Mo2CoNi (Pmm2) by r²SCAN → Mo 4d projected DOS at the Fermi level (states/eV per Mo atom) 0.62, Co 3d projected DOS at the Fermi level (states/eV per Co atom) 0.51, Ni 3d projected DOS at the Fermi level (states/eV per Ni atom) 0.70
Ti3VSe6 (R-3) by r²SCAN → Ti 3d projected DOS at the Fermi level (states/eV per Ti atom) 1.31, V 3d projected DOS at the Fermi level (states/eV per V atom) 0.20, Se 4p projected DOS at the Fermi level (states/eV per Se atom) 0.074
Pt3AuBe2 (P4/mmm) by r²SCAN → Pt 5d projected DOS at the Fermi level (states/eV per Pt atom) 0.25, Au 5d projected DOS at the Fermi level (states/eV per Au atom) 0.17
Mg2RhPt (P4/mmm) by r²SCAN → Rh 4d projected DOS at the Fermi level (states/eV per Rh atom) 0.42, Pt 5d projected DOS at the Fermi level (states/eV per Pt atom) 0.24